Within r2SCAN, monoclinic HfSnSe₄ (#10) (remark: doubtful: it includes the strain energy of another functional's geometry) is found to have an energy of formation of -0.93 eV per atom.
hexagonal V₂SbTe₂ (#194) was studied in HSE06, where its net moment equals 0.73 μB per atom.
Within r²SCAN+D3(BJ), tetragonal LaNaTi₂O₆ (#123) is found to have an energy of formation of -3.37 eV per atom.
Within PET-OMAD-S (machine-learned potential), orthorhombic B₃AlP₂Sb₂ (#38) (under +3.6% shear between [100] and [010]) is found to have an energy relative to the unstrained cell of 2.744 meV/atom and a shear stress of 1.447 GPa.
Within PBE, tetragonal PdFePtNi₉ (#99) is found to have a net moment of 0.77 μB per atom.
Within r2SCAN, bct Sn (#139) is found to have an elastic constant C13 of 48.44 GPa, an elastic constant C33 of 79.52 GPa, an elastic constant C44 of 6.59 GPa, a Poisson's ratio (Hill average) of 0.400, a longitudinal speed of sound in a polycrystal of 3.009 km/s and a transverse speed of sound in a polycrystal of 1.228 km/s. In the lab, Sn (I41/amd) shows a transverse speed of sound of 1594 m/s, or 1.594 km/s (293 K). In the lab, Sn (phase not stated) shows a longitudinal speed of sound of 3.32 km/s (bulk (plate) velocity). In the lab, Sn (tetragonal, I41/amd) shows a Poisson's ratio of 0.33 (298 K).
trigonal Ta₃VS₇Se (#156) was studied in PBE+D3(BJ), where its density equals 6.860 g/cm³, its mean distance to the nearest neighbour equals 2.449 Å, its lattice constant a equals 3.287 Å, its lattice constant c equals 23.20 Å and its mean distance from the V site to its 6 nearest neighbours equals 2.378 Å.
Within PBEsol, rhombohedral ordered Sc₀.₇₅Al₀.₂₅N (#166) (-1.6% uniaxial strain parallel to [0001]) is found to have an energy relative to the unstrained cell of 3.773 meV/atom and a uniaxial stress, positive in tension of -6.968 GPa.
Within mBJ, Mg2SiO4 (Fd-3m) (-1.6% uniaxial strain along [110]) is found to have a hole mass (harmonic mean over directions) of 2.268 m_e.
Within PBEsol, SiSn (F-43m) is found to have a calculated smallest direct gap of 0.336 eV.
Within PBEsol, tetragonal TiNbNi₄Al₂ (#123) is found to have a density of states within about 0.2 eV of the Fermi level of 0.859 states/eV per atom.
Within PBE, monoclinic Ge₂Sb₂Se₂Te₃ (#8) ((001) biaxial strain, ε = +1.5%) is found to have an energy relative to the unstrained cell of 3.068 meV/atom and a mean in-plane stress, positive in tension of 1.055 GPa.
Within PBE, orthorhombic Co₃Ag₃Sn₂ (#25) ((100) biaxial strain, ε = -1%) is found to have a lattice constant a of 4.520 Å, a lattice constant b of 5.701 Å, a lattice constant c of 5.055 Å, a density of 9.405 g/cm³, a mean distance to the nearest neighbour of 2.655 Å and a shortest distance from Sn to its first shell of neighbours of 2.669 Å.
Within r2SCAN, L12 Pt3Sn (Pm-3m) (remark: without LO-TO splitting) is found to have a top optical phonon of 172 cm⁻¹.
MgHg3Sn2Se8 (C2) was studied in PBE, where its mean distance from the Sn site to its 4 nearest neighbours equals 2.588 Å.
Hf3Zr2O10 (I4/mmm) was studied in r2SCAN, where its volume equals 10.8 Å³ per atom.
tetragonal PdNi₉Al₂ (#123) ((001) biaxial strain, ε = -1%) was studied in EAM (force field), where its energy relative to the unstrained cell equals 1.058 meV/atom and its mean in-plane stress, positive in tension equals -1.460 GPa.
monoclinic Ga₃Al₃As₂Sb₄ (#8) ((100) biaxial strain, ε = -2.4%) was studied in PET-OMat-S (machine-learned potential), where its volume equals 26.9 Å³ per atom.
orthorhombic WO₂Br₂ (#51) (-1% uniaxial strain parallel to [100]) was studied in rev-vdW-DF2, where its lattice constant a equals 7.469 Å, its lattice constant b equals 8.544 Å, its lattice constant c equals 3.897 Å, its density equals 5.017 g/cm³, its mean distance to the nearest neighbour equals 2.080 Å and its shortest distance from O to its first shell of neighbours equals 1.778 Å.
trigonal WTiSe₂Te₂ (#156) was studied in vdW-DF2, where its density of states within about 0.2 eV of the Fermi level equals 0.308 states/eV per atom.
Within PBE+D3(BJ), rocksalt KF (-1% uniaxial strain parallel to [001]) is found to have a mean electron mass of 0.55 electron masses.
Within PBEsol, wurtzite LiBr (#186) is found to have a density of 2.945 g/cm³, a mean distance to the nearest neighbour of 2.514 Å, a lattice constant a of 4.134 Å, a lattice constant c of 6.616 Å and a mean distance from the Br site to its 4 nearest neighbours of 2.515 Å. In the lab, LiBr (NaCl structure, Fm-3m) shows a density of 3.464 g/cm³.
WMo3Ni2Pt2 (Pmm2) was studied in PBE, where its density of states within about 0.2 eV of the Fermi level equals 0.806 states/eV per atom.
orthorhombic MgGeO₂ (#38) (under an applied pressure of 15 GPa) was studied in PBEsol, where its calculated band gap equals 0.74 eV.